Compound  Symmetry  System  Functional  Result
tetragonal GaPdRhBa₂  P4/nmm  Rb-on-Ba substitution (10-fold site), 25% Rb substitution  DFT (PBEsol)  near-Fermi-level density of states (DOS, window half-width ≈ 0.4 eV) 0.445 states/eV per atom
CmCdO2  P4/mmm  -  HSE06 hybrid DFT  magnetization M 1.77 μ_B/atom